rhombohedral Sr2HgI4 [R-3m, rhombohedral] / r2SCAN + SOC / valence-band spin-splitting energy: 0.00 meV / linear-in-k valence-band spin-splitting parameter: 0.00 eV Å / conduction-band spin splitting: 0.00 meV / spin-splitting strength α in the conduction band: 0.00 eV Å
monoclinic Ag2Sn3Te4 [C2/m, monoclinic] / r2SCAN+rVV10 / hole eff. mass (b direction): 0.14 m_e / effective mass of holes at 2° to the bc-plane normal: 0.21 m_e / hole effective mass m_h* at 2° from [001]: 0.22 m_e